Simulation summary

compound & symmetry & system & method & remark & result \\
\hline
amorphous SiO₂ surface model (OH coverage = 4.1 nm⁻²) & - & band of the O-H stretch of weakly hydrogen-bonded OH bonded to Si (one mode per cell) at the reacting site after the step O-H* + SiH2I2 → O-SiH2I* + HI, cell covering 1.5 square nanometres & DFT-PBEsol & not checked against measurements; one small patch, and a learned potential made the glass; the product may have lower forms; rough, from few k-points & infrared band strength per cell, summed over the two in-plane axes 1600 km/mol \\
otherwise clean Si(001)-2×1 & - & reaction CH3* + H* → CH4(g) (recombinative desorption) at the two atoms of one dimer (Si-CH3 and Ge-H), 2.36 nm² cell & transition-state theory on rev-vdW-DF2//r²SCAN+rVV10 & r2SCAN+rVV10 missed its lab check on barriers; a higher saddle may lie on the way; other bonds change too; the surface rearranged as it relaxed & log10[k(400 °C)/s⁻¹] -1.9; log10[k(600 °C)/s⁻¹] 1.7; log10[k(800 °C)/s⁻¹] 3.9; log10[k(1000 °C)/s⁻¹] 5.5 \\
gaseous ReO3 & - & name: rhenium trioxide & ωB97M-V//ωB97X-D3(BJ) & - & rhenium 5d content of the orbital containing the added electron in the relaxed negative ion 60 %; rhenium 6s content of the orbital containing the added electron in the relaxed negative ion 32 %; oxygen 2p content of the orbital containing the added electron in the relaxed negative ion 7 %; √⟨r²⟩ of the excess-electron orbital at the anion's equilibrium structure 1.4 Å \\
Ir(CH3C(O)CC(CH3)O)(acac)2 adsorbed on Ir(211) & - & acac: acetylacetonate & r²SCAN+rVV10//rev-vdW-DF2 & the same calculation in rev-vdW-DF2 missed its lab check & ΔEf [Ir(s), CH₄(g), H₂O(g), H₂(g) reference] 14.36 eV \\
acetylacetone (enol) adsorbed on Si(111), with one Cl on each top Si atom & - & molecularly adsorbed at 0.87 per nm² & rev-vdW-DF2//r²SCAN+rVV10 & not checked against measurements & adsorption energy (negative if bound) -0.37 eV \\
wurtzite ZnO with Mg on 8.33% of the cation sites & - & stress-free, one quasi-random Zn44Mg4O48 cell, single domain & DFT-PBEsol & not checked against measurements & stiffness tensor element c11 201 GPa; stiffness tensor element c12 122 GPa; stiffness tensor element c13 108 GPa; stiffness tensor element c33 210 GPa; stiffness tensor element c44 37 GPa \\
zincblende InAs & F4̄3m & Ru at the In position (Ru_In) & DFT-HSE06 & a further charge may be stable; this method missed its lab check & upper limit of the stable charge-state range 1 e; lowest stable charge state 0.00 e \\
amorphous Al₂O₃ film surface with an areal OH density of 7.2/nm² & - & Mo(CO)6 adsorbed on a full inhibitor layer of isopropanol (bound by iPrOH + OH* → C3H7O* + H2O; 3.6 per nm²), cell footprint 1.11 nm² & r²SCAN+rVV10 & one patch of a glass that a learned potential made; the slab has a lower form & d_min(O_molecule–Al_surface) 3.13 Å; z-position of the precursor Mo relative to the top heavy atom of the undisturbed layer 2.3 Å; net Bader charge of the adsorbed molecule -0.03 e \\
H interstitial in amorphous In-Ga-Zn-O (In:Ga:Zn = 2:3:1) & - & averaged over sites & HSE06 (relaxed in HSE06) & a learned potential made the glass; not checked against measurements; leaves out levels buried in the valence band, so may be too shallow; some of its traps are shallow in r2SCAN, and may ionise in a larger cell & filled Kohn-Sham defect level relative to the conduction band minimum (charge -1, as a hydroxyl beside two trapped electrons) -1.14 eV \\
bond cleavage in CH₃OH* yielding CH₃* and OH* on a hexagonal MoSi₂(101̄1) surface terminated by Si atoms & - & - & harmonic transition-state theory on r²SCAN+rVV10//rev-vdW-DF2 & the same calculation in rev-vdW-DF2 missed its lab check on barriers; a structure isn't fully relaxed & lg(k_fwd/s⁻¹) at 200 °C 6.9; lg(k_fwd/s⁻¹) at 300 °C 8.2; lg(k_fwd/s⁻¹) at 400 °C 9.1; lg(k_rev/s⁻¹) at 300 °C, site-normalised, unit coverages -9.6; log10 γ at 300 °C, γ = reaction probability per gas-surface collision -2.3 \\
amorphous Si₃N₄, surface groups: 4.3 NH₂/nm² + 4.3 NH/nm² & - & reaction N-H* + AlMe2(OiPr) → N-AlMe2* + iPrOH (AlMe2(OiPr) = isopropoxodimethylaluminium), cell footprint 1.16 nm² & HSE06-D3(BJ)//r²SCAN+rVV10 & r2SCAN+rVV10 missed its lab check on barriers; a lower path may exist; its edge-sharing tetrahedra may be unusually reactive; one patch of a glass that a learned potential made; the slab has a lower form & transition-state energy relative to the adsorbed state 0.70 eV; ETS relative to the separated reactants -1.41 eV \\
AlHI(ads) → AlH(ads) + I(ads) on Al-terminated Al₃Ti(110) & - & - & harmonic transition-state theory on RPBE//rev-vdW-DF2 & - & lg(k_fwd/s⁻¹) at 200 °C 11.0; lg(k_fwd/s⁻¹) at 300 °C 11.4; lg(k_fwd/s⁻¹) at 400 °C 11.6; lg(k_rev/s⁻¹) at 300 °C, site-normalised, unit coverages 12.4 \\
TaN & P6̄m2 & C bound to the N vacancy & PBEsol on rescaled r²SCAN geometries & not checked against measurements & log₁₀(N_vac/N_host) for a trapped C fraction of 0.5 at T = 100 °C -123.0; log₁₀(N_vac/N_host) for a trapped C fraction of 0.5 at T = 400 °C -67.9; log₁₀(N_vac/N_host) for a trapped C fraction of 0.5 at T = 800 °C -42.3 \\
monoclinic HfO₂ & - & Re at the Hf position (Re_Hf), total magnetic moment 2 μB for q = -1 and 3 μB for q = -2 & DFT-HSE06 & a lower electronic state was found; one charge is never the lowest (negative U); the spin is unsure; the host also self-traps holes; such energies were too low in their lab check & vertical emission energy for radiative capture of a hole by the defect in charge state -2 2.83 eV \\
clean Si(001)-2×1, strained by +3.0% in its plane, with its top layer of As & - & reaction 2 As (top layer) → As2(g) + a dimer vacancy (desorption of a group V dimer) at the two atoms of one dimer (bare As and bare As), cell cross-section 2.51 nm² parallel to the surface & HSE06-D3(BJ)//r²SCAN+rVV10 & not checked against measurements; for the first to leave a perfect terrace & ΔE_rxn (separated products) 6.55 eV \\
gas-phase reaction AlEt3(PMe3) → AlEt3 + PMe3 & - & - & a collision-limit estimate on CCSD(T)//PBE0-D3(BJ) & not checked against measurements & upper-limit estimate of log10(k∞ / s⁻¹) at T = 200 °C 8.5; upper-limit estimate of log10(k∞ / s⁻¹) at T = 300 °C 10.3; upper-limit estimate of log10(k∞ / s⁻¹) at T = 400 °C 11.5 \\
the gas-phase reaction Si(CH3)3(NHSi(CH3)3) + Si(NH2)4 → Si(CH3)3(NHSi(NH2)3) + Si(CH3)3(NH2) & - & second reactant: a molecular model of an amino group; surface modeled: silicon nitride & ωB97M-V//ωB97X-D3(BJ) & not checked against measurements & enthalpy of reaction at 298 K 1.2 kJ/mol; Gibbs free energy of the products relative to the reactants at 100 °C and 1 bar -7.1 kJ/mol; Gibbs free energy of the products relative to the reactants at 200 °C and 1 bar -9.3 kJ/mol; Gibbs free energy of the products relative to the reactants at 300 °C and 1 bar -11.4 kJ/mol; Gibbs free energy of the products relative to the reactants at 400 °C and 1 bar -13.5 kJ/mol \\
third transition state in the aqueous cleavage of the Ge-O bond of Ge(OH)3-OSi(OH)3 (a cluster model of SiGe's oxide) by HF with H3O⁺ & - & 3 further explicit waters, etchant at 1 mol/L, its parts already together, associative path; at this point: Ge-O breaks & B3LYP-D4/C-PCM & - & Ge–O distance to the leaving group 2.762 Å; imag. freq. (abs. value) 45 cm^-1 \\
Cl–Sc pair (neutral atoms, isolated) & - & pair energy minus the sum of the isolated-atom energies, lowest state found & scalar-relativistic MP2 & not checked against measurements & interaction energy ΔE_int at 0.15 Å 12213.0 eV; interaction energy ΔE_int at 0.2 Å 7015.5 eV; interaction energy ΔE_int at 0.25 Å 4501.8 eV; interaction energy ΔE_int at 0.3 Å 3027.6 eV; interaction energy ΔE_int at 0.35 Å 2070.1 eV; interaction energy ΔE_int at 0.4 Å 1465.6 eV \\
CsCl-type NiAl & - & Rh at the Al position (Rh_Al) & DFT-PBEsol & not checked against measurements & isotropic elastic dipole (positive for lattice expansion) 1.2 eV \\
atomic Cl adsorbed on fluorinated rutile TiO2(110), with 5.2 terminal F and 5.2 bridging F per nm² & - & coverage 0.87 per nm² & HSE06-D3//r²SCAN+rVV10 & not checked against measurements; the program warned about an electronic state; a self-trapped state could be lower; the gap nearly closes, so it's sensitive to the cell and method; depends on the slab's thickness; the surface is metastable, as it has a lower form; a bond of the surface opens & adsorption energy (negative if bound) 0.51 eV; adsorption energy E_ads, with ½ E(Cl₂) as the adsorbate reference 1.83 eV \\
bismuth-doped Hf₀.₅Zr₀.₅O₂ in the polar Pca2_1 phase, Bi on 18.8% of cation sites with compensating V_O on 4.69% of O sites & - & fully relaxed Hf₁₃Zr₁₃Bi₆O₆₁ supercell, one special quasi-random structure & DFT (LDA) & not checked against measurements; the polar phase is strongly distorted; uncertain, as one strain is very soft & VRH bulk modulus 196 GPa; GH 78 GPa \\
Mo substituting for one Si atom at a depth of 4.1 Å in Si-terminated NbSi₂(101̄2) & - & - & rev-vdW-DF2 & this method missed its lab check on pure metals & substitution energy of Mo for Si relative to bulk Mo and bulk Si 2.21 eV \\
AlN(10-10), with one NH2 on each top Al and one H on each top N & - & reaction N-AlMe(OiPr)* + NH3 + NH3 → N-Al(NH2)(OiPr)* + CH4 + NH3 (co-reactant's ligand exchange; following N-H* + AlMe2(OiPr) → N-AlMe(OiPr)* + CH4; the grafted Al is bonded to one N and one NH2 of the surface), 0.93 nm² cell & RPBE//r²SCAN+rVV10 & not checked against measurements & binding energy of both co-adsorbed molecules before reaction, negative if bound 0.04 eV; E_rxn (separated products vs. separated reactants) -0.83 eV; E_rxn at the most stable site found (separated products vs. separated reactants) -1.07 eV; reaction energy from separated reactants to adsorbed products, before desorption -0.57 eV; total desorption energy for the two gaseous byproducts -0.26 eV \\